AM05 run on ScZr3N4 [Pm-3m] finished: volume = 11.7 Å³/atom